{"formula": "reaction Rh(EtCp)(chd)* → Rh(cyclo[C(CHCH3)CHCHCHCH])(chd)* + H* on Rh(211) precovered with 11.2 H per nm²", "case": "1.78 nm² cell, chd: 1,3-cyclohexadiene", "xc": "rev-vdW-DF2", "remark": "this method missed its lab check on clean surfaces' barriers; it binds differently on the clean surface", "transition-state destabilization relative to the clean surface, both energies referenced to the gas (positive = less stable) [eV]": 0.57}
{"formula": "N2O* dissociation to NO* and N* on the Mo(110) surface with 2.3 preadsorbed EtCp ligands per nm²", "case": "simulation cell of 1.75 nm² in the surface plane", "xc": "RPBE//rev-vdW-DF2", "remark": "the clean surface's cell may differ in width; the clean surface's value is doubtful", "transition-state destabilization relative to the clean surface, both energies referenced to the gas (positive = less stable) [eV]": 0.26}
{"formula": "HCOOH* → CHOH* + O* on Ru(10-15) with 1.2 2,4-dimethylpentadienyl ligands per nm² preadsorbed", "case": "1.69 nm² cell, dmpd: 2,4-dimethylpentadienyl", "xc": "optB88-vdW//rev-vdW-DF2", "remark": "the same calculation in rev-vdW-DF2 missed its lab check on clean surfaces' barriers; the clean surface was searched harder than the layer; the clean surface's cell may differ in width", "transition-state destabilization relative to the clean surface, both energies referenced to the gas (positive = less stable) [eV]": 0.06}
{"formula": "surface step HCOOH* → HCO* + OH* on Ir (211) precovered by 1.6 (EtCp) per nm²", "case": "simulation cell of 1.82 nm² in the surface plane", "xc": "r²SCAN+rVV10//rev-vdW-DF2", "remark": "the same calculation in rev-vdW-DF2 missed its lab check on clean surfaces' barriers; the clean surface's cell may differ in width", "transition-state destabilization relative to the clean surface, both energies referenced to the gas (positive = less stable) [eV]": 0.04}